HSE06 gives Ba<sub>2</sub>InO<sub>3</sub>F in P4/nmm (under biaxial strain of -2% in the (001) plane) a computed smallest direct gap of 4.682 eV.